Calculated properties

With PET-OMat-S (machine-learned potential), we obtain for neutral Ti on the Zr site in TiZrO4 (space group Pnc2) (24-atom supercell, referenced to the pure elements) an energy of formation of 1.43 eV.